DFT results

compound  space group  case  experimental value  theory  remark  E_surf [J m⁻²]
(100)-oriented ZrTiN surface  Pmn21  6.4-Å-thick slab  -  DFT (r2SCAN)  doubtful: it includes the strain energy of another functional's geometry  2.4
(100)-oriented CuTiGe surface  Cmcm  5.6-Å-thick slab  -  PET-MAD-S 1.6 (machine-learned potential)  -  1.9
(0001)-oriented trigonal tellurium surface  P3121  15.9-Å-thick slab  -  DFT (PBEsol)  -  0.5
(001)-oriented rock-salt vanadium monocarbide surface  Fm-3m  18.5-Å-thick slab  VC (Fm-3m): mean surface energy 1.35 J/m²  revPBE  doubtful: it includes the strain energy of another functional's geometry  1.0
Y2Sc3N5  Immm  (010) surface, 9.4 Å film  -  DFT (PBE)  -  1.0
(110)-oriented ordered W0.5Mo0.5 surface  P4/mmm  4.5-Å-thick slab  -  WC  doubtful: it includes the strain energy of another functional's geometry  3.3
KO4I  I41/a  (001) surface, 6.5 Å film  -  DFT (LDA)  doubtful: it includes the strain energy of another functional's geometry  0.3
(11-20)-oriented AgIn surface  P-6m2  6.3-Å-thick slab  -  DFT (PBEsol)  -  0.6
(010)-oriented FeB-type titanium monosilicide surface  Pnma  7.2-Å-thick slab  -  DFT (LDA)  doubtful: it includes the strain energy of another functional's geometry  2.3
(110)-oriented LiMgPtSn surface  F-43m  4.5-Å-thick slab  -  SevenNet-l3i5 (machine-learned potential)  -  0.6
(11-20)-oriented wurtzite zinc(II) sulfide surface  P63mc  5.7-Å-thick slab  -  DFT (LDA)  doubtful: it includes the strain energy of another functional's geometry  0.6
TiP (titanium monophosphide)  P63/mmc  (11-20) surface, 3.5-Å-thick slab  -  DFT (PBEsol)  -  1.5
CuPt-ordered GaAlAs2  R3m  (11-20) surface, 4.1 Å film  -  DFT (r2SCAN)  doubtful: it includes the strain energy of another functional's geometry  0.6
(111)-oriented antifluorite magnesium stannide surface  -  7.9-Å-thick slab  -  r²SCAN+rVV10  doubtful: it includes the strain energy of another functional's geometry  0.6
Ga3AlN4  P3m1  (11-20) surface, 8.0 Å film  -  DFT (PBEsol)  doubtful: it includes the strain energy of another functional's geometry  2.1
(001)-oriented rock-salt scandium mononitride surface  -  8.9-Å-thick slab  -  DFT (PBE)  doubtful: it includes the strain energy of another functional's geometry  1.2
zinc-blende GaN  F-43m  (110) surface, 14.6 Å film  -  Tersoff (force field)  -  2.0
(110)-oriented cubic lutetium dihydride surface  -  3.5-Å-thick slab  -  DFT (PBE)  doubtful: it includes the strain energy of another functional's geometry  1.1
(10-11)-oriented BaCd2Sb2 surface  P-3m1  11.0-Å-thick slab  -  DFT (PBEsol)  -  0.3
NiCu5  Cmmm  (010) surface, 15.9 Å film  -  DFT (PBEsol)  -  1.8
B2NP  R3m  (11-20) surface, 7.3 Å film  -  PET-OMAD-S (machine-learned potential)  -  0.8
(0001)-oriented ilmenite-type zinc metatitanate surface  R-3  4.6-Å-thick slab  -  DFT (PBEsol)  -  0.7
Mo2AsP  Pmn21  (100) surface, 9.8 Å film  -  SevenNet-0 (machine-learned potential)  -  1.2
(110)-oriented tetragonal silver indium diselenide surface  -  8.6-Å-thick slab  -  PBEsol+D3(BJ)-ATM  -  0.5